First-principles data

Zn2GePbAs4 [Fmm2] by PBEsol => volume per atom 24 Å³/atom
Sc3AgIn2 [P4/mmm] by r2SCAN => volume per atom 22 Å³/atom